Simulation summary

PbTe (No. 194)
functional: r2SCAN+rVV10
formation energy per atom: -0.45 eV/atom
observed: PbTe (Fm-3m): formation enthalpy -0.366 eV/atom (298 K)

Cs2SrBr4 (Cmce)
functional: r2SCAN+rVV10
formation energy per atom: -2.19 eV/atom

ordered Ga0.25Al0.75 (No. 139)
functional: r2SCAN
formation energy per atom: 0.05 eV/atom

Tl4Y3Li (No. 166)
functional: r2SCAN
formation energy per atom: -0.43 eV/atom